DFT results

gaseous NbCl5(NCMe), name: (acetonitrile)pentachloroniobium by ωB97M-V//ωB97X-D3(BJ) (remark: not checked against measurements; the ion may have a lower form) -> adiabatic electron affinity (the anion is in loosely held pieces) 3.10 eV